DFT results

- CsReO4 (Pnma), (101) surface, ending in O over O, Re, O, ReO2, 2 O and Cs: r2SCAN filled surface-state position with respect to the VB maximum 0.69 eV, direction-averaged surface stress (tensile positive) 0.0 N/m
- (01$\bar{1}$5) delafossite silver iron oxide surface (R$\bar{3}$m, No. 166), terminated by half a layer of Ag over O: r2SCAN+U filled surface-state position with respect to the VB maximum 0.34 eV, direction-averaged surface stress (tensile positive) 0.7 N/m
- C5H6N3NaO7 (P21/m), (100) surface, ending in 2 H over H2O4: r2SCAN+rVV10 filled surface-state position with respect to the VB maximum 0.27 eV, direction-averaged surface stress (tensile positive) 0.3 N/m
- (10$\bar{1}$1) Ba$_3$OS$_2$ surface (P$\bar{3}$m1, No. 164), terminated by half a layer of Ba over S, Ba and O: r2SCAN+rVV10 filled surface-state position with respect to the VB maximum 0.24 eV, direction-averaged surface stress (tensile positive) 0.3 N/m
- (100) double perovskite MoNiBa$_2$O$_6$ surface (Fm$\bar{3}$m, No. 225), terminated by half a layer of Ba over O: r2SCAN+U filled surface-state position with respect to the VB maximum 0.16 eV, direction-averaged surface stress (tensile positive) 2.2 N/m
- (210) CsBC$_3$BrF$_9$ surface (P2$_1$3, No. 198), terminated by F (out of CsBF$_2$) over F (out of CF$_4$), CF (out of C$_2$F), F (out of 4 F), F, C, F (out of BF), B (out of BF), CsBr$_2$F$_2$, F, CF, 3 F (out of 4 F), C (out of C$_2$F), CF$_3$ (out of CF$_4$), CsBF$_2$, C$_2$F$_2$, CsBF (out of CsBF$_2$) and CF$_4$: r2SCAN filled surface-state position with respect to the VB maximum 0.57 eV, empty surface state depth below E$_C$ 0.16 eV, direction-averaged surface stress (tensile positive) 0.0 N/m
- (110) In$_2$BiTe$_4$ surface (P4/nnc, No. 126), terminated by half a layer of Bi over Te: r2SCAN+rVV10 filled surface-state position with respect to the VB maximum 0.14 eV, direction-averaged surface stress (tensile positive) 0.0 N/m
- SrTi(PO4)2 (C2/m), (101) surface, ending in 2 O over 2 O and P: r2SCAN filled surface-state position with respect to the VB maximum 0.49 eV, empty surface state depth below E$_C$ 0.10 eV, direction-averaged surface stress (tensile positive) 2.2 N/m